Calculated properties

We ran MACE-MPA-0 (machine-learned potential) on Cs1 O2 V1 (P4/mmm) (remark: not the ground state) and found that its bulk modulus is 56 GPa.
We ran DFT (PBEsol) on Li2 Nb1 O6 Ta1 (R3) (uniaxial strain ∥ [0001]: -3%) and found that its volume is 10.4 Å³/atom.